Hf2MnRu (P4/mmm) / DFT-r2SCAN / computed energy gap: 0.0 eV